Simulation summary

crystal & case & functional & remark & lower limit of log10 of the uptake rate on W(110) over that on Si3N4 (150 °C) & lower limit of log10 of the uptake rate on W(110) over that on Si3N4 (250 °C) & lower limit of log10 of the uptake rate on W(110) over that on Si3N4 (350 °C) & upper limit of log10 of the uptake rate on W(110) over that on Si3N4 (150 °C) & upper limit of log10 of the uptake rate on W(110) over that on Si3N4 (250 °C) & upper limit of log10 of the uptake rate on W(110) over that on Si3N4 (350 °C) \\
\hline
clean W(110) vs. a-Si$_3$N$_4$ bearing 4.3 NH$_2$/nm² and 4.3 NH/nm² & initial uptake of HfCl4 after the inhibitor C6H6 (100 Pa; a full layer wherever it stays), precursor pressure of 10 Pa & transition-state theory on rev-vdW-DF2//r2SCAN+rVV10 (no better than guessing on published processes) & this method missed its lab check on sticking probabilities; first steps on ideal surfaces, not a film's selectivity; one patch of a glass that a learned potential made; the limits are for a further step that takes 1 s or no time; the slab has a lower form; this approach missed its lab check on selectivity; uptake on Si3N4 may be too high; uptake on W(110) is rough & -14.5 & -15.2 & -15.6 & -2.6 & -3.0 & -3.3 \\